DFT results

With DD-PBE0 on HSE06 geometries, we obtain for Ag on Si's site in 3C-SiC in F-43m (3C polytype, charge -2, spin 1/2, about C3v symmetry, nucleus: Ag with 4 C at 2.15 to 2.16 Å, part of the defect, 2.16 Å from the atom with the most spin) a Voronoi atomic spin population ρ of 0.187 electrons.

Calculations on a nearest-neighbor V_{Ga}–As_{Ga} pair in zinc blende GaAs (charge -2, spin 1/2, about Cs symmetry, nucleus: Ga with 4 As at 2.45 to 2.46 Å, 10.23 Å from the atom with the most spin, mean of 2 alike) with HSE06 yield a Voronoi atomic spin population ρ of 0.007 electrons, a s-projected spin magnetization within the atom's PAW sphere of 0.003 electrons and a p-orbital spin population in the atom's PAW sphere of 0.003 electrons.

Calculations on interstitial Mg in diamond cubic Si in Fd-3m (charge +1, spin 1/2, about Td symmetry, nucleus: Si with 4 Si at 2.34 to 2.44 Å and 1 Mg at 2.50 Å, 2.5 Å from the atom with the most spin, mean of 4 alike) with DD-PBE0 on HSE06 geometries (remark: probably depends on the cell's size; sensitive to the k-mesh) yield a Voronoi atomic spin population ρ of 0.016 electrons.

With DD-PBE0 on HSE06 geometries, we obtain for the Pd_{Si} defect in β-Si3N4 (charge -3, spin 1/2, about C1 symmetry, nucleus: Si with 4 N at 1.65 to 1.77 Å, 3.22 Å from the atom with the most spin) a Voronoi atomic spin population ρ of 0.006 electrons.

Calculations on a nearest-neighbor F_{i}–Ca_{Ga} pair in wurtzite GaN (charge -1, spin 1/2, about C1 symmetry, nucleus: F with 3 Ga at 2.00 to 2.19 Å, 1 Ca at 2.19 Å and 1 N at 2.25 Å, part of the defect, 2.25 Å from the atom with the most spin) with HSE06 yield a Voronoi atomic spin population ρ of 0.036 electrons, a s-projected spin magnetization within the atom's PAW sphere of 0.001 electrons and a p-orbital spin population in the atom's PAW sphere of 0.032 electrons.

With DD-PBE0 on HSE06 geometries, we obtain for a nearest-neighbor Ta_{Hf}–In_{Hf} pair in monoclinic HfO2 (charge -1, spin 1/2, about C1 symmetry, nucleus: Ta with 7 O at 2.01 to 2.23 Å, part of the defect and with the most spin) a Voronoi atomic spin population ρ of 0.676 electrons.

With PBEsol on HSE06 geometries, we obtain for the Co_{Sn} defect in rutile SnO2 in P42/mnm, #136 (charge +1, spin 1, about C2v symmetry, nucleus: Co with 6 O at 1.81 to 1.99 Å, part of the defect and with the most spin) (remark: the ground state is unsure; another electronic state than HSE06's; not a gapped ground state in this method) a Voronoi atomic spin population ρ of 1.018 electrons.

Calculations on a nearest-neighbor V_{Mg}–Sc_{Mg} pair in B1 MgO (charge +2, spin 3/2, about C2v symmetry, nucleus: Sc with 6 O at 2.05 to 2.17 Å, part of the defect, 3.57 Å from the atom with the most spin) with HSE06 yield a Voronoi atomic spin population ρ of -0.002 electrons and an atomic d spin population ρd (PAW sphere) of -0.002 electrons.

Calculations on F on O's site next to a vacancy of O in cubic Y2O3 in Ia-3 (charge 0, spin 1/2, about C1 symmetry, nucleus: Y with 6 O at 2.24 to 2.36 Å, 3.76 Å from the atom with the most spin) with PBEsol on HSE06 geometries yield a Voronoi atomic spin population ρ of 0.091 electrons.

With PBEsol on HSE06 geometries, we obtain for a nearest-neighbor H_{i}–Zn_{Ga} pair in zinc blende GaP in F-43m, #216 (charge -1, spin 1/2, about Cs symmetry, nucleus: P with 4 Ga at 2.36 to 2.38 Å, 2.38 Å from the atom with the most spin, mean of 2 alike) (remark: this charge is never the stable one) a Voronoi atomic spin population ρ of 0.036 electrons.

Calculations on the W_{Ti} defect in rutile TiO2 in P42/mnm, #136 (charge 0, spin 1, about Cs symmetry, nucleus: Ti with 6 O at 1.88 to 2.01 Å, 2.89 Å from the atom with the most spin) with r2SCAN on HSE06 geometries yield a Voronoi atomic spin population ρ of 0.104 electrons.

With HSE06, we obtain for vanadium (V, which isn't a vacancy) on La's site in hexagonal La2O3 in P-3m1 (charge +1, spin 1/2, about Cs symmetry, nucleus: La with 7 O at 2.33 to 2.72 Å, 3.4 Å from the atom with the most spin, mean of 2 alike) a Voronoi atomic spin population ρ of 0.000 electrons.

With HSE06, we obtain for a nearest-neighbor La_{Zr}–F_{O} pair in HfZrO4 in Pc, #7 (polar orthorhombic phase, Hf and Zr in alternate (001) planes, charge +1, spin 1/2, on the O site with 2 Hf and 1 Zr at a mean 2.11 Å, about C1 symmetry, nucleus: La with 7 O at 2.29 to 2.94 Å and 1 F at 2.47 Å, part of the defect, 2.32 Å from the atom with the most spin) (remark: a lower, rearranged state exists) a Voronoi atomic spin population ρ of 0.032 electrons, a s-projected spin magnetization within the atom's PAW sphere of 0.003 electrons, a p-orbital spin population in the atom's PAW sphere of 0.019 electrons, an atomic d spin population ρd (PAW sphere) of 0.008 electrons and a Nf↑ − Nf↓ in the atom's PAW sphere of 0.004 electrons.

Calculations on a nearest-neighbor Mg_{Al}–Be_{Al} pair in wurtzite AlN in P63mc, #186 (charge 0, spin 1, about C1 symmetry, nucleus: Al with 4 N at 1.83 to 1.89 Å, 1.89 Å from the atom with the most spin) with DD-PBE0 on HSE06 geometries yield a Voronoi atomic spin population ρ of -0.002 electrons.

Calculations on the Tc_{C} defect in C in Fd-3m, #227 (charge +1, spin 1, about Td symmetry, nucleus: C with 4 C at 1.52 to 1.54 Å, 5.06 Å from the atom with the most spin, mean of 12 alike) with r2SCAN on HSE06 geometries yield a Voronoi atomic spin population ρ of 0.002 electrons.

Calculations on a nearest-neighbor Ti_{Zr}–Ca_{Zr} pair in monoclinic ZrO2 in P21/c, #14 (charge -1, spin 1/2, about C1 symmetry, nucleus: Ti with 6 O at 1.84 to 2.15 Å, part of the defect, 2.83 Å from the atom with the most spin) with HSE06 (remark: this charge is never the stable one) yield a Voronoi atomic spin population ρ of -0.023 electrons, a s-projected spin magnetization within the atom's PAW sphere of -0.001 electrons, a p-orbital spin population in the atom's PAW sphere of -0.002 electrons and an atomic d spin population ρd (PAW sphere) of -0.022 electrons.